- Mo3Al8 (C2/m), Li substituting for Al (site 4 of 4), 1 in 24: optB88-vdW electronic density of states near the Fermi level (within about 0.4 eV) 0.323 states/eV per atom
- monoclinic LiSr₂RuO₆ (P2₁/c, No. 14): PBEsol electronic density of states near the Fermi level (within about 0.4 eV) 0.476 states/eV per atom, spin polarization ratio near the Fermi energy 11.95 %, largest single-site spin moment (m_max) 0.193 μ_B
- trigonal Ti₁₀Sn₇ (P-31m, No. 162), vanadium replacing Ti (14-fold site), 1/20 substitution: HSE06 electronic density of states near the Fermi level (within about 0.4 eV) 0.571 states/eV per atom
- hexagonal CaIrO₃ (P6₃22, No. 182), S replacing O, 1/18 substitution: HSE06 electronic density of states near the Fermi level (within about 0.4 eV) 0.318 states/eV per atom
- tetragonal YZn₆Ga₂ (P4/mmm, No. 123), neutral Ga-on-Y antisite, 36-atom host supercell: r2SCAN+rVV10 electronic density of states near the Fermi level (within about 0.4 eV) 0.236 states/eV per atom
- cubic TiFeCoGa (F-43m, No. 216): HSE06 electronic density of states near the Fermi level (within about 0.4 eV) 0.013 states/eV per atom
- orthorhombic CaAu₂ (Imma, No. 74), neutral O interstitial defect, 24-atom host supercell: HSE06 electronic density of states near the Fermi level (within about 0.4 eV) 0.249 states/eV per atom
- monoclinic Sc₈P₃S₄ (C2/m, No. 12), neutral S vacancy (site 2 of 3), 30-atom host supercell: HSE06 electronic density of states near the Fermi level (within about 0.4 eV) 0.368 states/eV per atom
- Mg14AgIn (P4/mmm), neutral Mg vacancy (site 5 of 5), 32-atom cell: HSE06 electronic density of states near the Fermi level (within about 0.4 eV) 0.388 states/eV per atom
- Ta4Cr2C3 (P3m1): r2SCAN+SOC electronic density of states near the Fermi level (within about 0.4 eV) 0.403 states/eV per atom
- cubic Y₆In₂NO (Fm-3m, No. 225): r²SCAN electronic density of states near the Fermi level (within about 0.4 eV) 0.463 states/eV per atom
- hexagonal Ca₂Cu₃Ge (P6₃/mmc, No. 194), Si replacing Ge, 1/6 substitution: r²SCAN electronic density of states near the Fermi level (within about 0.4 eV) 0.393 states/eV per atom
- tetragonal YRhAl₅ (P4/mmm, No. 123), neutral Al-on-Y antisite, 56-atom host supercell: HSE06 electronic density of states near the Fermi level (within about 0.4 eV) 0.242 states/eV per atom
- trigonal Ba₃CoTa₂O₉ (P-3m1, No. 164), neutral Co-on-Ta antisite, 30-atom host supercell: LDA electronic density of states near the Fermi level (within about 0.4 eV) 0.354 states/eV per atom, spin polarization ratio near the Fermi energy -82.79 %, net magnetic moment of the simulation cell (spin only) 7.988 μ_B, largest single-site spin moment (m_max) 2.699 μ_B
- monoclinic Y₆GeTe₃Se₂ (C2/m, No. 12): r2SCAN+SOC electronic density of states near the Fermi level (within about 0.4 eV) 0.399 states/eV per atom
- cubic Zr₆PtPd (Pm-3, No. 200), neutral Pd-on-Zr antisite, 32-atom host supercell: PBEsol electronic density of states near the Fermi level (within about 0.4 eV) 1.047 states/eV per atom
- cubic Co₂AlGe (Fm-3m, No. 225): optB86b-vdW electronic density of states near the Fermi level (within about 0.4 eV) 0.508 states/eV per atom, spin polarization ratio near the Fermi energy 14.74 %, largest single-site spin moment (m_max) 0.624 μ_B
- rhombohedral Sr₂Ir₃Rh (R-3m, No. 166), neutral Sr vacancy, 24-atom host supercell: r2SCAN+SOC electronic density of states near the Fermi level (within about 0.4 eV) 0.931 states/eV per atom
- hexagonal CaNi₃CuB (P6/mmm, No. 191), Zn replacing Cu, 1/6 substitution: r²SCAN electronic density of states near the Fermi level (within about 0.4 eV) 0.366 states/eV per atom
- CaNi4Sb2 (I4/mcm): HSE06 electronic density of states near the Fermi level (within about 0.4 eV) 0.425 states/eV per atom
- La2ScPt3Si4 (P-4m2), neutral La vacancy, 30-atom cell: PBEsol electronic density of states near the Fermi level (within about 0.4 eV) 0.500 states/eV per atom
- cubic Ti₂CrIr (Fm-3m, No. 225), vanadium replacing Cr, 25% V-doped: r2SCAN+rVV10 electronic density of states near the Fermi level (within about 0.4 eV) 0.642 states/eV per atom, spin polarization ratio near the Fermi energy -73.92 %, net magnetic moment of the simulation cell (spin only) 4.541 μ_B, largest single-site spin moment (m_max) 1.977 μ_B
- A15 Nb₃In, Hg replacing In, 1/8 substitution: LDA electronic density of states near the Fermi level (within about 0.4 eV) 1.271 states/eV per atom
- Ti2TaNbN4 (I4/mmm), C substituting for N (next to 1 Nb, 1 Ta and 4 Ti), 1 in 20: r²SCAN electronic density of states near the Fermi level (within about 0.4 eV) 0.412 states/eV per atom
- Ir7Al (Fm-3m), Hg substituting for Al, 1 in 4: r²SCAN electronic density of states near the Fermi level (within about 0.4 eV) 0.747 states/eV per atom
- trigonal Cu₂HfAs₂ (P-3m1, No. 164), neutral Li interstitial defect, 30-atom host supercell: PBEsol electronic density of states near the Fermi level (within about 0.4 eV) 0.273 states/eV per atom
- cubic YAl₄Sn (F-43m, No. 216), neutral Sn vacancy, 48-atom host supercell: optB88-vdW electronic density of states near the Fermi level (within about 0.4 eV) 0.608 states/eV per atom
- rhombohedral Ta₂RhC (R-3m, No. 166), neutral C vacancy, 28-atom host supercell: HSE06 electronic density of states near the Fermi level (within about 0.4 eV) 0.466 states/eV per atom
- Rh2Al5 (P63/mmc), Si substituting for Al (next to 8 Al and 4 Rh), 1 in 20: r2SCAN+D3(BJ)-ATM+SOC electronic density of states near the Fermi level (within about 0.4 eV) 0.210 states/eV per atom
- pyrochlore La₂Ir₂O₇, P replacing O (next to 4 La), 1/28 substitution: PBEsol electronic density of states near the Fermi level (within about 0.4 eV) 0.385 states/eV per atom
- hexagonal Ti₂W₃N₅ (P-6m2, No. 187), C replacing N (site 2 of 3), 1/20 substitution: PBEsol electronic density of states near the Fermi level (within about 0.4 eV) 0.291 states/eV per atom
- cubic CaCu₄In (F-43m, No. 216), neutral In-on-Cu antisite, 24-atom host supercell: PBEsol electronic density of states near the Fermi level (within about 0.4 eV) 0.318 states/eV per atom